First-principles data

transition state of the gas-phase reaction CoCp(CO)2 + Si(OH)(NH2)3 → Co(OSi(NH2)3)(CO)2 + CpH, triplet path; second reactant: a molecular model of a silanol on nitride; surface modeled: silicon nitride; ωB97X-D3(BJ) (remark: another of the model's groups binds in the highest saddle, which may lie too low); incipient H–C bond distance 1.33 Å; Mayer bond index for the forming H-C bond 0.56
the reactant complex of the gas-phase protolysis Rh(CH2CHCHCH2)Cp + HCOOH → Rh(CH2CHCHCH2)(HCOO) + CpH, singlet; ωB97X-D3(BJ); d(H–C) for the bond formed by the reaction 2.65 Å; Mayer bond order of the H–C bond formed in the reaction 0.03
post-reaction complex of the silylation Ir(CH2CHCH2)(CO)3 + SiH4 → Ir(SiH3)(CO)3 + CH3CHCH2 in the gas phase, singlet; ωB97X-D3(BJ); d(H–C) for the bond formed by the reaction 1.10 Å; Mayer bond order of the H–C bond formed in the reaction 0.97
the transition state of the gas-phase protolysis Rh(CH2CHCH2)(CO)2 + HCl → RhCl(CO)2 + CH3CHCH2, singlet path; ωB97X-D3(BJ); incipient H–C bond distance 1.45 Å; Mayer bond index for the forming H-C bond 0.33